Computed values

## H_i in a-In-Sn-Zn-O (In:Sn:Zn = 1:1:1), site-averaged value
HSE06 results
remark: a learned potential made the glass; not checked against measurements; leaves out levels buried in the valence band, so may be too shallow; some of its traps are shallow in r2SCAN, and may ionise in a larger cell
E$_{KS}$ − E$_{CBM}$ of the filled defect level, charge -1, hydroxyl plus two trapped electrons: -0.67 eV